{"compound": "Sc3S4", "space_group": "No. 139", "system": "(100) biaxial strain, ε = +1.6%", "method": "vdW-DF2", "volume [Å³ per atom]": 21.7}